{"compound": "Ti4CN(100) surface", "space_group": "I-4m2, tetragonal", "system": "6.2 Å slab", "method": "MACE-MPA-0 (machine-learned potential)", "γ_surf [J/m²]": 2.04}
{"compound": "HfVH4", "space_group": "R-3m, rhombohedral", "system": "neutral hydrogen vacancy (Vac_H) (10-fold site), cell size N_atoms = 24", "method": "PBE", "electronic DOS in a window of about ±0.4 eV centered on the Fermi energy [states/eV per atom]": 0.499, "spin polarization near EF [%]": 8.89, "total spin moment per cell [Bohr magnetons]": 3.973, "largest on-site spin moment [Bohr magnetons]": 0.952}
{"compound": "cubic KBH4", "space_group": "F-43m", "system": "(110) surface, 9.5 Å film", "method": "HSE06+D3(BJ)", "valence band maximum below the vacuum level [eV]": 7.45}
{"compound": "AgCrP2Se6", "space_group": "C2", "system": "sheet, 1 layer", "method": "rev-vdW-DF2", "energy of cleavage [J/m²]": 0.28}